Calculated properties

| crystal | space group | system | functional | result |
|---|---|---|---|---|
| RhInSrO4 | P2_1/m, monoclinic | - | r2SCAN | computed E_g (direct) 2.06 eV |
| Rh5V3Ba | Pnma, orthorhombic | - | r2SCAN | crystal density 8.85 g/cm^3; signed distance to the hull of all other phases (positive above) 202 meV atom⁻¹; cohesive energy 5.01 eV per atom; electronic DOS g(E_F) 0.80 per eV per atom |
| SrMn(CO3)2 | P21 | - | r2SCAN+U | mean atomic volume 12.0 Å3/atom |
| MgSO4·5H2O | P-1, triclinic | (011) slab | r2SCAN+rVV10 | ionization energy 7.07 eV |
| MnY4N5 | C2/m, monoclinic | - | r2SCAN | computed electronic band gap 0.38 eV |
| Fe3Rh | Fm-3m | - | r2SCAN | bulk modulus B 205 GPa |
| MoMnMgLiO4 | I-4m2, tetragonal | - | r2SCAN+U | computed E_g (direct) 3.39 eV |
| Fe4VTi3Sb4 | Pm, monoclinic | - | r2SCAN | maximum on-site magnetic moment 2.65 μB; μ_0M_s 0.03 T; Fermi-level spin polarization magnitude 11 % |
| GaIrFe | C2/m, monoclinic | - | r2SCAN+rVV10 | maximum on-site magnetic moment 3.11 μB; μ_0M_s 0.89 T; Fermi-level spin polarization magnitude 43 %; energy gain of the FM state over the most stable alternative spin configuration 67 meV per magnetic atom |
| L12 NiPt3 | Pm-3m | - | r2SCAN | formation energy per atom -0.09 eV per atom |
| CoTi2Zr | Cmcm, orthorhombic | - | r2SCAN | formation energy per atom -0.14 eV per atom |
| TcW4 | I4/mmm, tetragonal | - | r2SCAN | formation energy per atom 0.04 eV per atom |